1. Pd_4 on bare Si(100)-p(2×2) featuring buckled surface dimers, no passivation, most stable 3D or vertical isomer: r²SCAN+rVV10 (remark: an atom lies within the surface) shortest Pd-Pd distance within the cluster 2.70 Å, shortest distance to a surface Si atom 2.25 Å, net Bader charge on the cluster -2.04 e, net Hirshfeld spin moment on the cluster 0.0 μB, adhesion energy against the free cluster frozen in this shape (positive if bound) 11.41 eV